bare monoclinic HfO2(-111), Nb atom (in Cl4Nb; bonded to 4 Cl, and to 2 O of the surface) of reacted NbCl5 (split into Cl4Nb (on Hf and O) and Cl (on Hf)), coverage 0.76 per nm²
functional: HSE06 ΔSCF on r2SCAN+rVV10 geometries
remark: its lab check passed, but had no case like this; its calibration, in a metal, may not carry over; other products may be lower; less sure, as electrons probably drifted into a level that the hole pulls down; less sure for a transition metal in a compound
E_B(Nb 3d5/2) (adsorbate-free surface E_vac = 0, calibrated to one experimental line): 212.86 eV